At the LDA+SOC level, rocksalt SiC in #225 shows a DOS within ~0.2 eV of EF of 0.157 states/eV per atom and a ⟨vF⟩ of 5.017 10⁵ m/s.
At the DFT-r2SCAN level, TaNb4N5 in Cm (-3% uniaxial strain along [001], other dimensions held) shows a DOS within ~0.2 eV of EF of 0.082 states/eV per atom and a σ (uniaxial, tension positive) of -23.97 GPa.
According to r²SCAN+rVV10, 1T-TaSe2 in #164 (biaxial ε∥ = -1%, (0001) plane) has a DOS within ~0.2 eV of EF of 0.485 states/eV per atom, a ⟨vF⟩ of 5.512 10⁵ m/s, an energy relative to the unstrained structure of 2.377 meV atom⁻¹ and a mean in-plane normal stress in the tension-positive convention of -1.751 GPa.
At the LAK level, SnPb2SiGe4 in Amm2 (-1.5% biaxial strain in the (010) plane) (remark: doubtful: the average over energy may be far from the value at the Fermi level itself, and can even change the other way) shows a DOS within ~0.2 eV of EF of 0.050 states/eV per atom.
According to DFT-PBEsol, HfZr3N4 in #166 (-2.25% uniaxial strain parallel to [0001]) has a DOS within ~0.2 eV of EF of 0.300 states/eV per atom and a σ (uniaxial, tension positive) of -7.441 GPa.
At the DFT-r2SCAN level, RuCoPdSi6 in #107 shows a DOS within ~0.2 eV of EF of 0.410 states/eV per atom.
At the DFT-r2SCAN level, Pt3NiGe2Si2 in #6 (shear strain of +1.5% between the [010] and [100] directions) shows a DOS within ~0.2 eV of EF of 0.264 states/eV per atom.
According to LDA (VWN), WVSSe3 in P3m1 (on the lattice of WMoSSe3) has a DOS within ~0.2 eV of EF of 0.396 states/eV per atom, a spin polarization near EF of -8.29 % and a largest single-site spin moment (m_max) of 0.562 Bohr magnetons.
According to revPBE, Ge2Ga2Te5 in #8 has a DOS within ~0.2 eV of EF of 0.302 states/eV per atom.
At the DFT-PBEsol level, L10 NiMn shows a DOS within ~0.2 eV of EF of 0.660 states/eV per atom, a ⟨vF⟩ of 3.574 10⁵ m/s, a spin polarization near EF of -57.62 % and a largest single-site spin moment (m_max) of 3.721 Bohr magnetons.
At the DFT-PBE level, a sheet of TiSTe (+3% uniaxial strain along a shortest lattice vector) (remark: doubtful) shows a DOS within ~0.2 eV of EF of 0.317 states/eV per atom.
At the DFT-PBE level, epsilon-Ni3N (biaxial ε∥ = +1%, (0001) plane) shows a DOS within ~0.2 eV of EF of 0.598 states/eV per atom, an energy relative to the unstrained structure of 1.507 meV atom⁻¹ and a mean in-plane normal stress in the tension-positive convention of 2.501 GPa.
According to DFT-PBE, B2 CoAl in #221 has a DOS within ~0.2 eV of EF of 0.446 states/eV per atom and a ⟨vF⟩ of 3.049 10⁵ m/s.
At the DFT-r2SCAN level, V3Te2Se in #187 shows a DOS within ~0.2 eV of EF of 0.720 states/eV per atom, a spin polarization near EF of 47.11 % and a largest single-site spin moment (m_max) of 2.497 Bohr magnetons.
According to WC, Nb2NAsO in P2/m has a DOS within ~0.2 eV of EF of 0.545 states/eV per atom.
At the r²SCAN+rVV10 level, AlBAs2 in #164 shows a DOS within ~0.2 eV of EF of 0.319 states/eV per atom.
At the DFT (LDA) level, Si2GeSn in #160 (-0.5% uniaxial strain parallel to [11-20]) shows a DOS within ~0.2 eV of EF of 0.075 states/eV per atom.
According to DFT-r2SCAN, CsScBr2Cl in #123 (biaxial ε∥ = +1.5%, (110) plane) has a DOS within ~0.2 eV of EF of 0.546 states/eV per atom.
According to rVV10, Re5FeSn2 in #38 (external pressure of 15 GPa) has a DOS within ~0.2 eV of EF of 0.883 states/eV per atom, a spin polarization near EF of -5.78 % and a largest single-site spin moment (m_max) of 1.566 Bohr magnetons.
At the WC level, MoCo2 in #227 (lattice fixed to that of NbCo2) shows a DOS within ~0.2 eV of EF of 1.686 states/eV per atom, a spin polarization near EF of -27.17 % and a largest single-site spin moment (m_max) of 0.736 Bohr magnetons.
At the TPSS level, Ge2PbC3 in #156 (-0.75% uniaxial strain parallel to [0001]) shows a DOS within ~0.2 eV of EF of 0.154 states/eV per atom.
According to DFT-PBE, SiSn in #8 has a DOS within ~0.2 eV of EF of 0.070 states/eV per atom.
At the DFT-r2SCAN level, WP in I41md (+3% uniaxial strain along [100]) shows a DOS within ~0.2 eV of EF of 0.484 states/eV per atom and a ⟨vF⟩ of 5.181 10⁵ m/s.
According to PW91, a sheet of TiSSe (remark: doubtful) has a DOS within ~0.2 eV of EF of 0.173 states/eV per atom.
At the DFT-PBEsol level, AuHg3 in #221 shows a DOS within ~0.2 eV of EF of 0.383 states/eV per atom.
According to DFT-PBE, CrAlB3 in Cm (remark: doubtful) has a DOS within ~0.2 eV of EF of 0.165 states/eV per atom.
At the DFT-PBE level, CaPb2 in #194 ((0001) in-plane biaxial strain of -3%, no out-of-plane cell relaxation) shows a DOS within ~0.2 eV of EF of 0.480 states/eV per atom.
According to PBE+D3(BJ), Ga2Se2Te in #160 has a DOS within ~0.2 eV of EF of 0.297 states/eV per atom.
At the DFT-PBE level, a two-dimensional structure of TaSnTe4 (under an in-plane biaxial strain of +1%) (remark: doubtful) shows a DOS within ~0.2 eV of EF of 0.293 states/eV per atom.
At the DFT-PBE level, δ-WN in #187 shows a DOS within ~0.2 eV of EF of 0.519 states/eV per atom and a ⟨vF⟩ of 6.978 10⁵ m/s.
At the DFT-PBEsol level, Li4Au2SnPb in R3m (on the lattice of Li4Au2GaPb) shows a DOS within ~0.2 eV of EF of 0.230 states/eV per atom.
According to DFT-PBE, CoNi3Ge2Si2 in #6 has a DOS within ~0.2 eV of EF of 0.296 states/eV per atom.